DFT results

Calculations on CsNaGe2H6 (Pm) with r2SCAN yield a calculated smallest direct gap of 2.677 eV.